Computed values

Q: What does RPBE give for the (111) surface of MnGaGe [P4/nmm]?
A: The RPBE molecular adsorption energy of N₂ is -0.21 eV.

Task: estimate the RPBE result for the GaCo₄Mn₃(100) surface [I4/mmm, tetragonal].
Answer: RPBE molecular adsorption energy of N₂ -0.69 eV

Task: estimate the RPBE result for the Co₃Fe₃Si₂(112̄0) surface [R3m, rhombohedral].
Answer: RPBE molecular adsorption energy of N₂ -0.36 eV

Task: estimate the RPBE result for the MnNa₂As₂(010) surface [Ibam, orthorhombic].
Answer: RPBE molecular adsorption energy of N₂ -0.07 eV

Task: estimate the RPBE result for the Mo₃ZrB₂C₂(001) surface [Amm2, orthorhombic].
Answer: RPBE molecular adsorption energy of N₂ -0.20 eV

Q: What does RPBE give for the (10-12) surface of YPt2In [P63/mmc]?
A: The RPBE molecular adsorption energy of N₂ is -0.21 eV.

Q: What does RPBE give for the Rh₅Pr₂B₄(010) surface [Fmmm, orthorhombic]?
A: The RPBE molecular adsorption energy of N₂ is -0.77 eV.

Q: What does RPBE give for the Ga₃RhY₃(001) surface [Cmcm, orthorhombic]?
A: The RPBE molecular adsorption energy of N₂ is -0.48 eV.

Task: estimate the RPBE result for the (110) surface of Heusler Ni2ZrIn [Fm-3m].
Answer: RPBE molecular adsorption energy of N₂ -0.54 eV

Q: What does RPBE give for the (001) surface of Ca3Pt4Al7 [C2/m]?
A: The RPBE molecular adsorption energy of N₂ is -0.10 eV.

Q: What does RPBE give for the (121) surface of Dy3Ni4Si4 [Immm]?
A: The RPBE molecular adsorption energy of N₂ is -0.32 eV.

Task: estimate the RPBE result for the (010) surface of PrSn2 [Cmmm].
Answer: RPBE molecular adsorption energy of N₂ -0.19 eV

Q: What does RPBE give for the Ni₂SrSi(001) surface [Pmmn, orthorhombic]?
A: The RPBE molecular adsorption energy of N₂ is -0.32 eV.

Q: What does RPBE give for the InTi₂N MAX phase(101̄0) surface?
A: The RPBE molecular adsorption energy of N₂ is -0.35 eV.

Task: estimate the RPBE result for the (102) surface of Mn3NiP2 [Pmc21].
Answer: RPBE molecular adsorption energy of N₂ -0.20 eV

Task: estimate the RPBE result for the (210) surface of ScPdP [Pnma].
Answer: RPBE molecular adsorption energy of N₂ -0.22 eV